{"formula": "Ga2SSe", "case": "2D sheet", "xc": "DFT (LDA)", "enthalpy of formation [eV per atom]": -0.60}
{"formula": "Co2PdPtSi4", "sg": "Pm", "xc": "PET-OMat-S (machine-learned potential)", "enthalpy of formation [eV per atom]": -0.58}
{"formula": "InGa2N3", "sg": "C222", "xc": "PBE+D3", "remark": "doubtful: it includes the strain energy of another functional's geometry", "enthalpy of formation [eV per atom]": -0.28}
{"formula": "CaCoOS", "sg": "Cmcm", "xc": "DFT-PBE", "enthalpy of formation [eV per atom]": -1.40}
{"formula": "Cu7In4Ni", "sg": "P-3m1", "xc": "SCAN", "remark": "doubtful: it includes the strain energy of another functional's geometry", "enthalpy of formation [eV per atom]": 0.01}
{"formula": "Fe2IrNi5", "sg": "I4/mmm", "xc": "SevenNet-0 (machine-learned potential)", "enthalpy of formation [eV per atom]": -0.01}
{"formula": "B2Ga4N3Sb3", "sg": "Cm", "xc": "DFT-PBEsol", "enthalpy of formation [eV per atom]": 0.03}
{"formula": "zinc blende vanadium nitride", "xc": "WC", "enthalpy of formation [eV per atom]": -0.91, "expt.": "VN (face centred cubic, Fm-3m): formation enthalpy = -218 kJ/mol"}